Computed values

With SevenNet-l3i5 (machine-learned potential), we obtain for monoclinic Al3As4Ga5Sb4 [Cm] (uniaxial strain ε = -1% along [100]) a mean atomic volume of 27 Å^3/atom.
With MACE-MPA-0 (machine-learned potential), we obtain for monoclinic Al6GaN8Sc [C2/m] a lowest Γ-point phonon frequency excluding acoustic modes (imaginary reported as negative) of 144.4 1/cm.
With PBEsol, we obtain for rhombohedral C3HfNTi3 [R3m] (biaxially strained by -1.5% in the (0001) plane, cell otherwise fixed) a mean nearest-neighbour distance of 2.139 angstrom, a minimum first-shell coordination distance d_min of Hf of 2.190 angstrom and a first-shell Hf bond distance (max.) of 2.219 angstrom.
Calculations on trigonal AlAs3Ga2 [P3m1] (-1.2% biaxial strain parallel to (0001)) with PBEsol yield a cell parameter a of 3.948 angstrom, a c lattice constant of 19.85 angstrom, a density ρ of 4.848 g/cm3, a mean nearest-neighbour distance of 2.433 angstrom, a minimum first-shell coordination distance d_min of As of 2.431 angstrom and a first-shell As bond distance (max.) of 2.467 angstrom.